Calculated properties

r2SCAN meta-GGA run on Ru₂Ba₅O₉Br₂ [P6₃/mmc, #194], at 300 K finished: wavenumber below which modes carry 50% of the heat in a polycrystal with 100 nm grains = 47 1/cm, wavenumber below which modes carry 90% of the heat in a polycrystal with 100 nm grains = 341 1/cm
r2SCAN meta-GGA run on Y(SeO4)F [C2/m], at 300 K finished: wavenumber below which modes carry 50% of the heat in a polycrystal with 100 nm grains = 69 1/cm, wavenumber below which modes carry 90% of the heat in a polycrystal with 100 nm grains = 302 1/cm
r2SCAN meta-GGA run on IrRhLaO₆ [P3̄1c, #163], at 300 K finished: wavenumber below which modes carry 50% of the heat in a polycrystal with 100 nm grains = 71 1/cm, wavenumber below which modes carry 90% of the heat in a polycrystal with 100 nm grains = 213 1/cm
r2SCAN+U run on V3OF5 [C2/m], at 300 K finished: wavenumber below which modes carry 50% of the heat in a polycrystal with 100 nm grains = 105 1/cm, wavenumber below which modes carry 90% of the heat in a polycrystal with 100 nm grains = 226 1/cm
r2SCAN+U run on CrTmTeO₆ [P3̄1c, #163], at 600 K finished: wavenumber below which modes carry 50% of the heat in a polycrystal with 100 nm grains = 86 1/cm, wavenumber below which modes carry 90% of the heat in a polycrystal with 100 nm grains = 311 1/cm
r2SCAN+U run on CuNi2IrO6 [R3], at 600 K finished: wavenumber below which modes carry 50% of the heat in a polycrystal with 100 nm grains = 82 1/cm, wavenumber below which modes carry 90% of the heat in a polycrystal with 100 nm grains = 190 1/cm
r2SCAN meta-GGA run on Ti₆O [P3̄1m, #162], at 300 K finished: wavenumber below which modes carry 50% of the heat in a polycrystal with 100 nm grains = 145 1/cm, wavenumber below which modes carry 90% of the heat in a polycrystal with 100 nm grains = 215 1/cm
r2SCAN meta-GGA run on Y3ONS2 [C2/m], at 600 K finished: wavenumber below which modes carry 50% of the heat in a polycrystal with 100 nm grains = 79 1/cm, wavenumber below which modes carry 90% of the heat in a polycrystal with 100 nm grains = 189 1/cm
r2SCAN meta-GGA run on Ba₂ZnScB₃O₉ [P1̄, #2], at 300 K finished: wavenumber below which modes carry 50% of the heat in a polycrystal with 100 nm grains = 49 1/cm, wavenumber below which modes carry 90% of the heat in a polycrystal with 100 nm grains = 199 1/cm
r2SCAN+rVV10 run on Y₂SrSe₄ [Cmcm, #63], at 300 K finished: wavenumber below which modes carry 50% of the heat in a polycrystal with 100 nm grains = 66 1/cm, wavenumber below which modes carry 90% of the heat in a polycrystal with 100 nm grains = 176 1/cm
r2SCAN+rVV10 run on Ba₃SeS₂ [P3̄m1, #164], at 600 K finished: wavenumber below which modes carry 50% of the heat in a polycrystal with 100 nm grains = 56 1/cm, wavenumber below which modes carry 90% of the heat in a polycrystal with 100 nm grains = 97 1/cm
r2SCAN meta-GGA run on MnMg₂N₂ [C2/m, #12], at 600 K finished: wavenumber below which modes carry 50% of the heat in a polycrystal with 100 nm grains = 114 1/cm, wavenumber below which modes carry 90% of the heat in a polycrystal with 100 nm grains = 330 1/cm